Calculated properties

When a single Mo adatom on Cu(111) under 1.5% of biaxial compression is calculated with transition-state theory on RPBE with r2SCAN+rVV10's prefactor (remark: not checked against measurements; only a scale, as the barrier is under 3 kT), the hopping rate per path in the easiest direction at 25 °C is 6.1e+11 s⁻¹, the hopping rate per path in the easiest direction at 100 °C is 6.9e+11 s⁻¹, the hopping rate per path in the easiest direction at 250 °C is 8.1e+11 s⁻¹ and the hopping rate per path in the easiest direction at 400 °C is 8.8e+11 s⁻¹.